Computed values

- orthorhombic PtGa2 intermetallic [Pnma]: r2SCAN meta-GGA formation energy -0.52 eV/atom
- AlReO4 [I41md]: r2SCAN meta-GGA bulk modulus 253 GPa
- orthorhombic IrSF [Pmn2_1]: r2SCAN+rVV10 net magnetic moment 0.00 μB/atom
- hexagonal strontium lanthanum manganese oxide (SrLa2MnO6) [P6_3/mmc]: r2SCAN+U largest atomic moment 2.58 μB, magnetisation 0.00 T, lead of parallel spins over the best other order -4 meV per magnetic atom
- CsIBr2 [Pnma]: r2SCAN+rVV10 density 4.41 g/cm³, energy above competing phases -51 meV/atom, cohesive energy 2.44 eV/atom; vs lab value: density = 4.25 g/cm³ (298 K)
- hexagonal cadmium molybdenum sulfide (CdMoS2) [P-6m2]: r2SCAN meta-GGA density 5.73 g/cm³, energy above competing phases 86 meV/atom, cohesive energy 3.84 eV/atom, states at Fermi level 0.34 per eV per atom
- V2ZnSi3 [P4/mmm]: r2SCAN meta-GGA formation energy -0.04 eV/atom
- YSc(BO3)2 [R-3]: AFQMC on cohesion (against r2SCAN) correction by AFQMC to the cohesive energy -0.01 eV per atom